With r²SCAN, we obtain for PdAs2O6 in P-31m a principal EFG component Vzz at the As site of 2.28 ×10²¹ V/m², an EFG asymmetry parameter η at the As site of 0.00, an As quadrupolar coupling magnitude of 17.1 MHz, a max. NQR freq. (As) of 8.57 MHz, a principal EFG component Vzz at the O site of -13.7 ×10²¹ V/m² and an EFG asymmetry parameter η at the O site of 0.41. With r²SCAN, we obtain for ScNiPdSi3 in I4/mmm a plasma frequency ωp of 3.42 eV, a vF,rms of 3.92 ×10⁵ m/s, a resistivity–mean free path product (ρλ) of 19.4 ×10⁻¹⁶ Ω m², a smallest principal plasma frequency of 1.79 eV, a maximum plasma frequency of 3.99 eV and a figure of merit ρλ along the optimal transport axis of 14.1 ×10⁻¹⁶ Ω m². With r²SCAN, we obtain for LiCuCdF6 in P-31c a Cu quadrupolar coupling magnitude of 0.169 MHz, a max. NQR freq. (Cu) of 0.085 MHz, a principal EFG component Vzz at the Cd site of -1.74 ×10²¹ V/m², an EFG asymmetry parameter η at the Cd site of 0.00, a principal EFG component Vzz at the F site of 12.9 ×10²¹ V/m² and an EFG asymmetry parameter η at the F site of 0.45. Calculations on CaCu2Al10 in Fmmm with r²SCAN yield a Ca 3d PDOS at EF (states/eV/Ca atom) of 0.26, a Cu 3d PDOS at EF (states/eV/Cu atom) of 0.083 and an Al 3p PDOS at EF (states/eV/Al atom) of 0.24. Calculations on K2Li2SrF7 in C2/m with r²SCAN yield a hole effective mass mh* at 21° from [001] of 5.9 m_e, a mh* (∥ b) of 6.7 m_e and a hole mass along an axis tilted 18° from [101] of 15 m_e. With r2SCAN+rVV10 shifted to the HSE06 gap, we obtain for K2TlPaTe4 in P2/m a theoretical absorption threshold measured from the band-gap energy of 0.60 eV, a photon energy at which the direct absorption coefficient reaches 10 μm⁻¹ of 2.23 eV, an α at 589 nm (direct transitions only) of 3.7 per μm and a η_max of an ideal 0.5 μm thick solar cell (direct transitions only) of 17.1 %. With r2SCAN+rVV10, we obtain for La3HfAs4 in Cmmm a La 5d PDOS at EF (states/eV/La atom) of 0.32, a La 4f PDOS at EF (states/eV/La atom) of 0.061, a Hf 5d PDOS at EF (states/eV/Hf atom) of 0.48, an As 4s PDOS at EF (states/eV/As atom) of 0.002 and an As 4p PDOS at EF (states/eV/As atom) of 0.082. Calculations on MgHf2Nb in P4/mmm with r²SCAN yield an average net Bader charge per Mg atom of 1.17 e, an average net Bader charge per Hf atom of -0.07 e and an average net Bader charge per Nb atom of -1.03 e.